uncovered (110) face of tungsten, surface W atom (bonded to 10 W, and to C and Cu of the adsorbate; level with the adsorbate-free surface's top heavy atom) beside the adsorbed product of the step Cu(acac)2 → Cu(acac)* + acac*, θ = 0.88 nm⁻² by r²SCAN ΔSCF on r²SCAN+rVV10 geometries (remark: its lab check passed, but had no case like this; the product may have lower forms) => BE(W 4f7/2) relative to the Fermi edge with single-line experimental calibration 31.19 eV, W 4f7/2 binding energy shift relative to the substrate peak -0.20 eV, W 4f7/2 BE shift from the substrate line (initial-state part only) -0.09 eV, final-state component of the W 4f7/2 CLS (referenced to the substrate line) -0.11 eV